Calculations on Ni$_5$(TeO$_3$)$_4$Cl$_2$ (C2/c) with r2SCAN+U+rVV10 yield a density of 5.28 g/cm^3 and a formation energy with respect to competing phases of 11 meV per atom. With r2SCAN+U, we obtain for VMo2O6 (Pmn21) a density of 5.69 g/cm^3, a formation energy with respect to competing phases of 9 meV per atom and a density of states at the Fermi energy of 0.04 per eV per atom. Calculations on a (100)-oriented Y$_{12}$Cu$_5$Sb surface (Immm) with DFT (r2SCAN) yield a surface energy γ of 1.12 J/m². With hybrid DFT (HSE06), we obtain for defect chalcopyrite zinc gallium telluride a magnetic moment per atom of 0.00 μ_B/atom. With r2SCAN+rVV10, we obtain for a (110)-oriented SrCaTiNbO$_6$ surface (F$\bar{4}$3m) a WF of 2.87 eV. Calculations on NiUO$_4$ (Imma) with r2SCAN+U yield a density of 8.26 g/cm^3 and a formation energy with respect to competing phases of 5 meV per atom. Calculations on interstitial He in Sc3PS2 (Immm) with DFT (r2SCAN) yield a ΔM$_{tot}$ of the cell on adding one He atom of 0.00 μ_B. With DFT (r2SCAN), we obtain for Tl$_2$(IO$_3$)$_3$ (P$\bar{1}$) a density of 6.29 g/cm^3, a formation energy with respect to competing phases of -15 meV per atom and a cohesive energy of 2.88 eV atom⁻¹.